Computed values

harmonic transition-state theory on RPBE//rev-vdW-DF2 run on step from cyclo[C(CHCH)CCHCHCHCH]* and O* (initial state) to cyclo[C(CCH)CCHCHCHCH]* and OH* (final state) on the Ru(10-15) facet finished: log10 of the forward rate coefficient in s⁻¹ per surface site at 200 °C, for unit coverages of the reactants = -1.4, log10 of the forward rate coefficient in s⁻¹ per surface site at 300 °C, for unit coverages of the reactants = 1.2, log10 of the forward rate coefficient in s⁻¹ per surface site at 400 °C, for unit coverages of the reactants = 3.0, base-10 logarithm of the per-site reverse rate constant in s⁻¹ at 300 °C and unit coverages = 0.1
harmonic transition-state theory on r²SCAN+rVV10//rev-vdW-DF2 run on bond scission in Si3H8* giving SiH3SiHSiH3* + H* on Si-terminated tetragonal MoSi2(112) after adsorption of an additional 16.9 Si atoms nm⁻², 1.24 nm² surface supercell (remark: the same calculation in rev-vdW-DF2 missed its lab check on clean surfaces' barriers; the surface itself rearranges; the layer rearranges into a lower form than its reference; the layer has a lower arrangement that the search missed; counts from the reactant's rearranged layer) finished: log10(k1/s⁻¹), forward step, T = 200 °C = 7.4, log10(k1/s⁻¹), forward step, T = 300 °C = 8.1, log10(k1/s⁻¹), forward step, T = 400 °C = 8.6, base-10 logarithm of the per-site reverse rate constant in s⁻¹ at 300 °C and unit coverages = -5.1
harmonic transition-state theory on rev-vdW-DF2 run on reaction of adsorbed ScBr3 with adsorbed Al to form adsorbed ScBr2 and adsorbed AlBr on Al/Sc-terminated Al3Sc(111) (remark: this method missed its lab check on barriers) finished: log10 of the forward rate coefficient in s⁻¹ per surface site at 200 °C, for unit coverages of the reactants = 2.4, log10 of the forward rate coefficient in s⁻¹ per surface site at 300 °C, for unit coverages of the reactants = 4.2, log10 of the forward rate coefficient in s⁻¹ per surface site at 400 °C, for unit coverages of the reactants = 5.4, base-10 logarithm of the per-site reverse rate constant in s⁻¹ at 300 °C and unit coverages = 11.1
harmonic transition-state theory on optB88-vdW//rev-vdW-DF2 run on SiH3OC(CH3)(CHC(CH3)(O))* → acac* + SiH3* on Co(0001), acac: acetylacetonate (remark: the same calculation in rev-vdW-DF2 missed its lab check on barriers; a lower, chelated state may have been missed; the path may rise further; it probably has a faster way to split; only an estimate, as no saddle converged; further bonds break past the saddle) finished: log10(k1/s⁻¹), forward step, T = 200 °C = 10.7, log10(k1/s⁻¹), forward step, T = 300 °C = 10.9, log10(k1/s⁻¹), forward step, T = 400 °C = 11.1
harmonic transition-state theory on optB88-vdW//rev-vdW-DF2 run on the reaction SiClCH3* → CH3* + SiCl* on Ni-terminated δ-Ni2Si(100) (axes b < a < c) (remark: the same calculation in rev-vdW-DF2 missed its lab check on barriers) finished: log10(k1/s⁻¹), forward step, T = 200 °C = 4.4, log10(k1/s⁻¹), forward step, T = 300 °C = 5.8, log10(k1/s⁻¹), forward step, T = 400 °C = 6.9, base-10 logarithm of the per-site reverse rate constant in s⁻¹ at 300 °C and unit coverages = 9.4
harmonic transition-state theory on r²SCAN+rVV10//rev-vdW-DF2 run on reaction Si3H8* → SiH3SiHSiH3* + H* on Ru/Si-terminated CsCl-type RuSi(110) precovered with 1.2 dmbd per nm², 1.7 nm² cell, dmbd: 2,3-dimethylbutadiene (remark: the same calculation in rev-vdW-DF2 missed its lab check on clean surfaces' barriers; an adsorbate has partly split; it may split as it lands; the surface itself rearranges) finished: log10(k1/s⁻¹), forward step, T = 200 °C = 4.4, log10(k1/s⁻¹), forward step, T = 300 °C = 5.8, log10(k1/s⁻¹), forward step, T = 400 °C = 6.8
harmonic transition-state theory on RPBE//rev-vdW-DF2 run on reaction NH2* + O* → NH* + OH* on the Co/Si-terminated CoSi2(110) surface finished: log10 of the forward rate coefficient in s⁻¹ per surface site at 200 °C, for unit coverages of the reactants = 5.8, log10 of the forward rate coefficient in s⁻¹ per surface site at 300 °C, for unit coverages of the reactants = 7.0, log10 of the forward rate coefficient in s⁻¹ per surface site at 400 °C, for unit coverages of the reactants = 7.8, base-10 logarithm of the per-site reverse rate constant in s⁻¹ at 300 °C and unit coverages = 12.1
harmonic transition-state theory on r²SCAN+rVV10//rev-vdW-DF2 run on Rh(CH3CH(CH2)CH3)(PF3)2* → Rh(PF3)2* + CH3CH(CH2)CH3* on the Al/Rh-terminated RhAl(110) surface (remark: the same calculation in rev-vdW-DF2 missed its lab check on barriers) finished: log10(k1/s⁻¹), forward step, T = 200 °C = 9.1, log10(k1/s⁻¹), forward step, T = 300 °C = 9.8, log10(k1/s⁻¹), forward step, T = 400 °C = 10.2, base-10 logarithm of the per-site reverse rate constant in s⁻¹ at 300 °C and unit coverages = 5.3
harmonic transition-state theory on r²SCAN+rVV10//rev-vdW-DF2 run on *BH2Cl → *BHCl + *H over Ni(111) (remark: the same calculation in rev-vdW-DF2 missed its lab check on barriers) finished: log10(k1/s⁻¹), forward step, T = 200 °C = 10.9, log10(k1/s⁻¹), forward step, T = 300 °C = 11.4, log10(k1/s⁻¹), forward step, T = 400 °C = 11.8, base-10 logarithm of the per-site reverse rate constant in s⁻¹ at 300 °C and unit coverages = 10.2, log10 of the reactive sticking coefficient at 300 °C = 0.0
harmonic transition-state theory on RPBE//rev-vdW-DF2 run on conversion of surface-bound MoO2Br2 and SiH3 into surface-bound MoO2Br and SiH3Br on Mo(111) (remark: only an estimate, as no saddle converged) finished: log10 of the forward rate coefficient in s⁻¹ per surface site at 200 °C, for unit coverages of the reactants = -6.6, log10 of the forward rate coefficient in s⁻¹ per surface site at 300 °C, for unit coverages of the reactants = -2.9, log10 of the forward rate coefficient in s⁻¹ per surface site at 400 °C, for unit coverages of the reactants = -0.3, base-10 logarithm of the per-site reverse rate constant in s⁻¹ at 300 °C and unit coverages = 7.9
harmonic transition-state theory on r²SCAN+rVV10//rev-vdW-DF2 run on reaction Ta((CH3)3CN)(N(CH3)2)2* → Ta(N(CH3)2)2* + (CH3)3CN* on Si-terminated TaSi2(10-12) (remark: the same calculation in rev-vdW-DF2 missed its lab check on barriers) finished: log10(k1/s⁻¹), forward step, T = 200 °C = -3.6, log10(k1/s⁻¹), forward step, T = 300 °C = -0.7, log10(k1/s⁻¹), forward step, T = 400 °C = 1.3, base-10 logarithm of the per-site reverse rate constant in s⁻¹ at 300 °C and unit coverages = -3.4
harmonic transition-state theory on RPBE//rev-vdW-DF2 run on reaction Ti(CH3CH(CH3)O)4(NH2)* → Ti(CH3CH(CH3)O)3(NH2)* + CH3CH(CH3)O* on N/Ti-terminated TiN(100) finished: log10(k1/s⁻¹), forward step, T = 200 °C = 2.7, log10(k1/s⁻¹), forward step, T = 300 °C = 4.6, log10(k1/s⁻¹), forward step, T = 400 °C = 5.9, base-10 logarithm of the per-site reverse rate constant in s⁻¹ at 300 °C and unit coverages = 1.7
harmonic transition-state theory on r²SCAN+rVV10//rev-vdW-DF2 run on reaction Ir(acac)(CO)2* → Ir(CO)2* + acac* on Ir(111) precovered with 7.4 Si per nm², 1.61 nm² cell, acac: acetylacetonate (remark: the same calculation in rev-vdW-DF2 missed its lab check on clean surfaces' barriers; may be too fast, as any rise to the separated fragments isn't counted) finished: log10(k1/s⁻¹), forward step, T = 200 °C = 6.1, log10(k1/s⁻¹), forward step, T = 300 °C = 7.7, log10(k1/s⁻¹), forward step, T = 400 °C = 8.8, log10 of the reactive sticking coefficient at 300 °C = 0.0
harmonic transition-state theory on rev-vdW-DF2 run on dissociation of adsorbed SiClN(CH3)2 into adsorbed SiN(CH3)2 and adsorbed Cl on the Si-terminated (021) surface of C49-TiSi2 (indexed with a < c < b) (remark: this method missed its lab check on barriers) finished: log10(k1/s⁻¹), forward step, T = 200 °C = 8.2, log10(k1/s⁻¹), forward step, T = 300 °C = 9.2, log10(k1/s⁻¹), forward step, T = 400 °C = 10.0, base-10 logarithm of the per-site reverse rate constant in s⁻¹ at 300 °C and unit coverages = 3.4
harmonic transition-state theory on optB88-vdW//rev-vdW-DF2 run on reaction Al(CH3)2(Cp)* → Al(CH3)(Cp)* + CH3* on Al-terminated RuAl(100) (remark: the same calculation in rev-vdW-DF2 missed its lab check on barriers) finished: log10(k1/s⁻¹), forward step, T = 200 °C = 4.9, log10(k1/s⁻¹), forward step, T = 300 °C = 6.3, log10(k1/s⁻¹), forward step, T = 400 °C = 7.3, base-10 logarithm of the per-site reverse rate constant in s⁻¹ at 300 °C and unit coverages = 6.7, log10 of the reactive sticking coefficient at 300 °C = 0.0
harmonic transition-state theory on optB88-vdW//rev-vdW-DF2 run on decomposition of adsorbed SiI2OC(CH3)(CHC(CH3)(O)) to adsorbed acetylacetonate and adsorbed SiI2 on the silicon-terminated (111) surface of NiSi2, acac: acetylacetonate (remark: the same calculation in rev-vdW-DF2 missed its lab check on barriers; a reactant or product has no intact minimum; further bonds break past the saddle) finished: log10(k1/s⁻¹), forward step, T = 200 °C = -0.6, log10(k1/s⁻¹), forward step, T = 300 °C = 2.1, log10(k1/s⁻¹), forward step, T = 400 °C = 3.9
harmonic transition-state theory on rev-vdW-DF2 run on NH* → H* + N* on Al-terminated Al3Ta(110) (remark: this method missed its lab check on barriers) finished: log10(k1/s⁻¹), forward step, T = 200 °C = -2.8, log10(k1/s⁻¹), forward step, T = 300 °C = 0.1, log10(k1/s⁻¹), forward step, T = 400 °C = 2.1, base-10 logarithm of the per-site reverse rate constant in s⁻¹ at 300 °C and unit coverages = 7.4
harmonic transition-state theory on r²SCAN+rVV10//rev-vdW-DF2 run on elementary step MoCl2* → MoCl* + Cl* on β-Mo2N(001) (Mo/N termination) (remark: the same calculation in rev-vdW-DF2 missed its lab check on barriers) finished: log10(k1/s⁻¹), forward step, T = 200 °C = 6.9, log10(k1/s⁻¹), forward step, T = 300 °C = 8.0, log10(k1/s⁻¹), forward step, T = 400 °C = 8.8, base-10 logarithm of the per-site reverse rate constant in s⁻¹ at 300 °C and unit coverages = 10.0
harmonic transition-state theory on rev-vdW-DF2 run on the reaction AlFI2* → AlI2* + F* on Al/Co-terminated CoAl(110) (remark: this method missed its lab check on barriers; an adsorbate has partly split; the barrier may be too low, as DFT didn't follow the whole path) finished: log10(k1/s⁻¹), forward step, T = 200 °C = -5.9, log10(k1/s⁻¹), forward step, T = 300 °C = -2.5, log10(k1/s⁻¹), forward step, T = 400 °C = -0.2
harmonic transition-state theory on RPBE//rev-vdW-DF2 run on Al(CH3)I2* → AlI2* + CH3* on Al-terminated γ-TiAl(110) finished: log10(k1/s⁻¹), forward step, T = 200 °C = 9.0, log10(k1/s⁻¹), forward step, T = 300 °C = 9.5, log10(k1/s⁻¹), forward step, T = 400 °C = 9.9, base-10 logarithm of the per-site reverse rate constant in s⁻¹ at 300 °C and unit coverages = 9.5, log10 of the reactive sticking coefficient at 300 °C = -0.2
harmonic transition-state theory on optB88-vdW//rev-vdW-DF2 run on the reaction RhCl2* → RhCl* + Cl* on Rh(211) precovered with 5.6 CO per nm², 1.07 nm² cell (remark: the same calculation in rev-vdW-DF2 missed its lab check on clean surfaces' barriers) finished: log10(k1/s⁻¹), forward step, T = 200 °C = 7.9, log10(k1/s⁻¹), forward step, T = 300 °C = 8.7, log10(k1/s⁻¹), forward step, T = 400 °C = 9.3, base-10 logarithm of the per-site reverse rate constant in s⁻¹ at 300 °C and unit coverages = 9.7
harmonic transition-state theory on r²SCAN+rVV10//rev-vdW-DF2 run on PF* → F* + P* on Ni/Si-terminated NiSi(111) (remark: the same calculation in rev-vdW-DF2 missed its lab check on barriers) finished: log10(k1/s⁻¹), forward step, T = 200 °C = 7.4, log10(k1/s⁻¹), forward step, T = 300 °C = 8.3, log10(k1/s⁻¹), forward step, T = 400 °C = 8.9, base-10 logarithm of the per-site reverse rate constant in s⁻¹ at 300 °C and unit coverages = -8.3
harmonic transition-state theory on optB88-vdW//rev-vdW-DF2 run on reaction Al(CH3)3Cl* + Cu* → Al(CH3)2Cl* + Cu(CH3)* on Cu(111) (remark: the same calculation in rev-vdW-DF2 missed its lab check on barriers; the saddle is only one stage's, and another may be higher; DFT didn't follow the whole path) finished: log10 of the forward rate coefficient in s⁻¹ per surface site at 200 °C, for unit coverages of the reactants = 11.8, log10 of the forward rate coefficient in s⁻¹ per surface site at 300 °C, for unit coverages of the reactants = 11.9, log10 of the forward rate coefficient in s⁻¹ per surface site at 400 °C, for unit coverages of the reactants = 11.9
harmonic transition-state theory on RPBE//rev-vdW-DF2 run on reaction Rh(Me-amd)* + H* → Rh* + HMe-amd* on Si-terminated MnP-type RhSi(011) (axes b < a < c), HMe-amd: N,N'-dimethylacetamidine, Me-amd: N,N'-dimethylacetamidinate (remark: the saddle is only one stage's, and another may be higher; DFT didn't follow the whole path) finished: log10 of the forward rate coefficient in s⁻¹ per surface site at 200 °C, for unit coverages of the reactants = 3.9, log10 of the forward rate coefficient in s⁻¹ per surface site at 300 °C, for unit coverages of the reactants = 5.5, log10 of the forward rate coefficient in s⁻¹ per surface site at 400 °C, for unit coverages of the reactants = 6.6, base-10 logarithm of the per-site reverse rate constant in s⁻¹ at 300 °C and unit coverages = 7.6
harmonic transition-state theory on optB88-vdW//rev-vdW-DF2 run on scission of surface-bound Co(CH2CHCH2)(CO)2 into surface-bound Co(CO)2 and CH2CHCH2 on the Co/Si termination of CoSi(100) (remark: the same calculation in rev-vdW-DF2 missed its lab check on barriers) finished: log10(k1/s⁻¹), forward step, T = 200 °C = 6.6, log10(k1/s⁻¹), forward step, T = 300 °C = 7.8, log10(k1/s⁻¹), forward step, T = 400 °C = 8.6, base-10 logarithm of the per-site reverse rate constant in s⁻¹ at 300 °C and unit coverages = 4.5
harmonic transition-state theory on r²SCAN+rVV10//rev-vdW-DF2 run on reaction SiH2Br* → SiH2* + Br* on Si-terminated ZrSi2(021) (axes c < a < b) (remark: the same calculation in rev-vdW-DF2 missed its lab check on barriers) finished: log10(k1/s⁻¹), forward step, T = 200 °C = 8.3, log10(k1/s⁻¹), forward step, T = 300 °C = 9.1, log10(k1/s⁻¹), forward step, T = 400 °C = 9.6, base-10 logarithm of the per-site reverse rate constant in s⁻¹ at 300 °C and unit coverages = 2.1
harmonic transition-state theory on r²SCAN+rVV10//rev-vdW-DF2 run on the reaction CH3CCHC(CH3)O* → CH3CCHCCH3* + O* on Al/Ir-terminated IrAl(110) (remark: the same calculation in rev-vdW-DF2 missed its lab check on barriers) finished: log10(k1/s⁻¹), forward step, T = 200 °C = 7.2, log10(k1/s⁻¹), forward step, T = 300 °C = 8.2, log10(k1/s⁻¹), forward step, T = 400 °C = 8.9, base-10 logarithm of the per-site reverse rate constant in s⁻¹ at 300 °C and unit coverages = 2.6
harmonic transition-state theory on optB88-vdW//rev-vdW-DF2 run on the reaction SiN(C(CH3)(NCH3))(CH3)* → Me-amd* + Si* on Sc/Si-terminated ScSi(010) (axes c < a < b), Me-amd: N,N'-dimethylacetamidinate (remark: the same calculation in rev-vdW-DF2 missed its lab check on barriers; the program warned about an electronic state) finished: log10(k1/s⁻¹), forward step, T = 200 °C = 12.1, log10(k1/s⁻¹), forward step, T = 300 °C = 12.2, log10(k1/s⁻¹), forward step, T = 400 °C = 12.3, base-10 logarithm of the per-site reverse rate constant in s⁻¹ at 300 °C and unit coverages = 1.7
harmonic transition-state theory on RPBE//rev-vdW-DF2 run on surface reaction Ta(NH)Cl* → TaCl* + NH* on the N termination of ε-phase TaN(10-11) (remark: the saddle has no imaginary mode on a rigid slab) finished: log10(k1/s⁻¹), forward step, T = 200 °C = 2.8, log10(k1/s⁻¹), forward step, T = 300 °C = 4.5, log10(k1/s⁻¹), forward step, T = 400 °C = 5.7, base-10 logarithm of the per-site reverse rate constant in s⁻¹ at 300 °C and unit coverages = 7.3
harmonic transition-state theory on RPBE//rev-vdW-DF2 run on Ti(cyclo[CCHCHCHCH])Cl3* → TiCl3* + cyclo[CCHCHCHCH]* on Al-terminated Al3Ti(110) finished: log10(k1/s⁻¹), forward step, T = 200 °C = 7.3, log10(k1/s⁻¹), forward step, T = 300 °C = 8.4, log10(k1/s⁻¹), forward step, T = 400 °C = 9.1, base-10 logarithm of the per-site reverse rate constant in s⁻¹ at 300 °C and unit coverages = 10.9